Compound  Case  Method  Remark  Result
amorphous SiO2 with 4.1×10¹⁴ OH/cm²  reaction O-H* + Ru(tmm)(CO)3 → O-Ru(CO)3(tmm·H)* (Ru(tmm)(CO)3 = tricarbonyl(trimethylenemethane)ruthenium) at a full inhibitor layer of pivalic acid (bound by tBuCOOH + OH* → C5H9O2* + H2O; 2.8 per nm²), less one molecule per cell,, 1.45 nm² surface unit cell, gas-phase pressure of 10 Pa  transition-state theory on optB88-vdW//r²SCAN+rVV10  not checked against measurements; an unconfirmed saddle; one patch of a glass that a learned potential made; the slab has a lower form; with estimated vibrations  Arrhenius activation energy E_a with the adsorbed state as initial state, T = 250 °C 1.54 eV; common logarithm of the forward reaction rate coefficient (per second, from the adsorbed state) at 250 °C -2.0; log10 of the backward rate constant (s⁻¹) at 250 °C 1.1; log10 of the site-normalized forward reaction rate in s⁻¹ at 250 °C, treating the reaction as irreversible -7.2
(2×1)-O/W(110) with 1/2 ML of O at 3-fold sites  reaction aniline → C6H6N* + H* (by C-H scission, on the surface's metal atoms), 1.13 nm² surface unit cell, gas-phase pressure of 10 Pa  transition-state theory on r²SCAN+rVV10  this method missed its lab check on sticking probabilities  Arrhenius activation energy E_a with the adsorbed state as initial state, T = 250 °C 0.91 eV; log₁₀ of the Arrhenius prefactor for the surface reaction starting from the adsorbed state, in s⁻¹, at 250 °C 12.6; common logarithm of the forward reaction rate coefficient (per second, from the adsorbed state) at 250 °C 3.8; log10 of the backward rate constant (s⁻¹) at 250 °C 8.5; log10 of the probability of reaction per gas-surface collision at 250 °C -2.4
amorphous HfO2 with 6.7×10¹⁴ OH/cm²  reaction toluidine → toluidine* (which only swaps a proton with the surface; toluidine = p-toluidine), 1.19 nm² surface unit cell, gas-phase pressure of 10 Pa  transition-state theory on HSE06-D3(BJ)//r²SCAN+rVV10  r2SCAN+rVV10 missed its lab check on sticking probabilities; one patch of a glass that a learned potential made; the step only swaps a proton, and leaves the molecule whole  Arrhenius activation energy E_a with the adsorbed state as initial state, T = 250 °C 1.17 eV; common logarithm of the forward reaction rate coefficient (per second, from the adsorbed state) at 250 °C 1.9; log10 of the site-normalized forward reaction rate in s⁻¹ at 250 °C, treating the reaction as irreversible 1.8
NH2/NH-terminated amorphous Si3N4 (4.3 NH2/nm², 4.3 NH/nm²)  reaction N-H* + MoCl5 → N-MoCl4* + HCl at a full inhibitor layer of pinacolborane (bound by HBpin + H* → BC6H12O2* + H2; 1.7 per nm²), 1.16 nm² surface unit cell, gas-phase pressure of 10 Pa  transition-state theory on rev-vdW-DF2//r²SCAN+rVV10  not checked against measurements; its edge-sharing tetrahedra may be unusually reactive; one patch of a glass that a learned potential made; the slab has a lower form; with estimated vibrations  Arrhenius activation energy E_a with the adsorbed state as initial state, T = 400 °C 0.88 eV; common logarithm of the forward reaction rate coefficient (per second, from the adsorbed state) at 400 °C 5.0; log10 of the probability of reaction per gas-surface collision at 400 °C -6.9
amorphous Al2O3 with 7.2×10¹⁴ OH/cm²  reaction O-H* + HfCpCl3 → O-Hf(C5H5)Cl2* + HCl (HfCpCl3 = trichloro(cyclopentadienyl)hafnium), 1.11 nm² surface unit cell, gas-phase pressure of 10 Pa  transition-state theory on optB88-vdW//r²SCAN+rVV10  r2SCAN+rVV10 missed its lab check on sticking probabilities; a higher saddle may lie on the way; a lower path may exist; includes a surface proton's move; one patch of a glass that a learned potential made; other bonds change too; the slab has a lower form; with estimated vibrations  Arrhenius activation energy E_a with the adsorbed state as initial state, T = 250 °C 0.72 eV; common logarithm of the forward reaction rate coefficient (per second, from the adsorbed state) at 250 °C 6.5
clean (111) surface of copper  reaction SiH2I2 → SiH2I* + I* at a full inhibitor layer of aniline (bound by aniline → C6H6N* + ½ H2; 5.4 per nm²), 1.48 nm² surface unit cell, gas-phase pressure of 10 Pa  transition-state theory on rev-vdW-DF2//r²SCAN+rVV10  not checked against measurements; from a constrained structure, not a true saddle; with estimated vibrations  Arrhenius activation energy E_a with the adsorbed state as initial state, T = 400 °C 3.37 eV; common logarithm of the forward reaction rate coefficient (per second, from the adsorbed state) at 400 °C -11.0; log10 of the probability of reaction per gas-surface collision at 400 °C -26.7
clean (0001) surface of ruthenium  reaction HfCp(OMe)3 → C8H13HfO3* + H* (by C-H scission; HfCp(OMe)3 = (cyclopentadienyl)trimethoxohafnium) at a full inhibitor layer of butanethiol (bound by BuSH → C4H9S* + ½ H2; 5.7 per nm²), 1.57 nm² surface unit cell, gas-phase pressure of 10 Pa  transition-state theory on rev-vdW-DF2//r²SCAN+rVV10  not checked against measurements; from a constrained structure, not a true saddle; the inhibitors move aside, over an unknown barrier; with estimated vibrations  Arrhenius activation energy E_a with the adsorbed state as initial state, T = 250 °C 4.13 eV; common logarithm of the forward reaction rate coefficient (per second, from the adsorbed state) at 250 °C -31.4; log10 of the probability of reaction per gas-surface collision at 250 °C -46.5